Computed values

According to DFT (r2SCAN), Mg3O6Ru(3-2-12) [R-3] has a work function φ of 6.0 eV.
According to r2SCAN+rVV10, the (010) surface of Hf3ZnO [Cmcm] has a work function φ of 3.7 eV.
At the DFT (r2SCAN) level, Hf2Si(112) [I4/mcm] shows a work function φ of 3.5 eV.
According to DFT (r2SCAN), GaNb5Sn2(111) [I4/mcm] has a work function φ of 4.1 eV.
According to DFT (r2SCAN), As2CrTi(01-11) [P-3m1] has a work function φ of 4.1 eV.
According to DFT (PBEsol), Ge2Rh2Y(103) [I4/mmm] has a work function φ of 4.4 eV.
At the r2SCAN+rVV10 level, Cu3LuPt2(11-22) [P6/mmm] shows a work function φ of 4.4 eV.
According to DFT (r2SCAN), η-Mn3N2(001) has a work function φ of 3.4 eV.